According to PET-OMAD-S (machine-learned potential), ZnCdAl4Se8 [C2] has a vt (polycrystal) of 2.234 km s⁻¹ and a Debye temperature derived from elastic moduli of 254.8 K.

At the PET-MAD-S 1.6+D3(BJ) (machine-learned potential) level, K4AgAuP2 [C2/m] shows a vt (polycrystal) of 1.824 km s⁻¹ and a Debye temperature derived from elastic moduli of 202.2 K.

At the DFT-PBE level, In2ScN3 [Cmc21] shows a vt (polycrystal) of 2.942 km s⁻¹ and a Debye temperature derived from elastic moduli of 393.7 K.

At the PET-OMat-S (machine-learned potential) level, Ta5NbB4 [P4/m] shows a vt (polycrystal) of 3.494 km s⁻¹ and a Debye temperature derived from elastic moduli of 493.5 K.

According to MACE-MPA-0 (machine-learned potential), Ba2SrTi3O9 [P3m1] has a vt (polycrystal) of 3.137 km s⁻¹ and a Debye temperature derived from elastic moduli of 442.1 K.

According to rigid-ion Morse (force field), SnGeSi4O12 [C2] has a vt (polycrystal) of 2.710 km s⁻¹ and a Debye temperature derived from elastic moduli of 366.8 K.

According to PET-OMat-S (machine-learned potential), Li6Sb2Se3S3 [P1] has a vt (polycrystal) of 2.274 km s⁻¹ and a Debye temperature derived from elastic moduli of 265.4 K.

According to SevenNet-0 (machine-learned potential), CsRbGeF6 [F-43m] has a vt (polycrystal) of 1.252 km s⁻¹ and a Debye temperature derived from elastic moduli of 153.4 K.

According to PET-OMat-S (machine-learned potential), Au4AsP5 [Cm] has a vt (polycrystal) of 1.845 km s⁻¹ and a Debye temperature derived from elastic moduli of 227.5 K.

According to GFN1-xTB (tight binding), HfGeSi4N8 [Pm] has a vt (polycrystal) of 3.401 km s⁻¹ and a Debye temperature derived from elastic moduli of 494.6 K.

At the PET-MAD-S 1.6 (machine-learned potential) level, Ca2Mg4As3N [Cm] shows a vt (polycrystal) of 3.230 km s⁻¹ and a Debye temperature derived from elastic moduli of 385.7 K.

According to DFT-PBE, NaLi3H8O4Cl4 [C2/m] has a vt (polycrystal) of 2.676 km s⁻¹ and a Debye temperature derived from elastic moduli of 383.4 K.

At the PET-OMat-S+D3(BJ) (machine-learned potential) level, Mg5Zn3Se6Te2 [P1] shows a vt (polycrystal) of 1.987 km s⁻¹ and a Debye temperature derived from elastic moduli of 223.9 K.

According to MACE-MPA-0 (machine-learned potential), HfTiSn2S8 [C2/m] has a vt (polycrystal) of 2.365 km s⁻¹ and a Debye temperature derived from elastic moduli of 275.9 K.

According to GFN1-xTB (tight binding), Al2Ga4P3As3 [P1] has a vt (polycrystal) of 2.819 km s⁻¹ and a Debye temperature derived from elastic moduli of 330.7 K.

At the DFT (r2SCAN) level, In2ScGaO6 [R3] shows a vt (polycrystal) of 3.573 km s⁻¹ and a Debye temperature derived from elastic moduli of 525.7 K.

At the PET-OMat-S (machine-learned potential) level, ScIn5Y2N8 [Pm] shows a vt (polycrystal) of 3.548 km s⁻¹ and a Debye temperature derived from elastic moduli of 495.7 K.

According to DFT-PBEsol, Mg2Zn3CdO6 [Cm] has a vt (polycrystal) of 2.678 km s⁻¹ and a Debye temperature derived from elastic moduli of 387.6 K.

According to PET-MAD-S 1.6 (machine-learned potential), Li4Zn4Sb3P [P-43m] has a vt (polycrystal) of 2.672 km s⁻¹ and a Debye temperature derived from elastic moduli of 325.6 K.

At the GFN1-xTB (tight binding) level, Ga6P3SbAs2 [Pm] shows a vt (polycrystal) of 2.674 km s⁻¹ and a Debye temperature derived from elastic moduli of 307.8 K.

At the MACE-MPA-0 (machine-learned potential) level, Sn3Ge3Se2STe3 [Cm] shows a vt (polycrystal) of 1.566 km s⁻¹ and a Debye temperature derived from elastic moduli of 171.0 K.

According to PET-OMAD-S (machine-learned potential), Sc3AlGaN5 [Cmcm] has a vt (polycrystal) of 5.675 km s⁻¹ and a Debye temperature derived from elastic moduli of 856.1 K.

According to DFT-PBEsol, SnSiGeO6 [P1] has a vt (polycrystal) of 2.087 km s⁻¹ and a Debye temperature derived from elastic moduli of 283.6 K.

At the MACE-MPA-0 (machine-learned potential) level, MgZnH4Se2O10 [P-1] shows a vt (polycrystal) of 2.684 km s⁻¹ and a Debye temperature derived from elastic moduli of 396.5 K.

According to MACE-MPA-0 (machine-learned potential), Ba2SrSn3O9 [P-3m1] has a vt (polycrystal) of 3.540 km s⁻¹ and a Debye temperature derived from elastic moduli of 480.7 K.

At the DFT-PBEsol level, Y2InN3 [Pmmm] shows a vt (polycrystal) of 4.028 km s⁻¹ and a Debye temperature derived from elastic moduli of 554.1 K.

At the DFT-PBE level, CuAu-ordered InGaP2 shows a vt (polycrystal) of 2.992 km s⁻¹ and a Debye temperature derived from elastic moduli of 345.3 K.

According to r2SCAN+D3(BJ)-ATM, Mg3Zn2CdS3Se3 [P31m] has a vt (polycrystal) of 2.353 km s⁻¹ and a Debye temperature derived from elastic moduli of 275.1 K.

According to PET-OMat-S (machine-learned potential), Hf2Sn2Te3SSe4 [P1] has a vt (polycrystal) of 1.056 km s⁻¹ and a Debye temperature derived from elastic moduli of 105.0 K.

At the SevenNet-0 (machine-learned potential) level, In2ScGaAl4O12 [P1] shows a vt (polycrystal) of 3.716 km s⁻¹ and a Debye temperature derived from elastic moduli of 546.4 K.

At the PET-OMat-S (machine-learned potential) level, Zn3Cd2HgS6 [P1] shows a vt (polycrystal) of 2.174 km s⁻¹ and a Debye temperature derived from elastic moduli of 254.7 K.

At the PET-OMat-S (machine-learned potential) level, Lu3ScOs8 [P3m1] shows a vt (polycrystal) of 1.888 km s⁻¹ and a Debye temperature derived from elastic moduli of 244.6 K.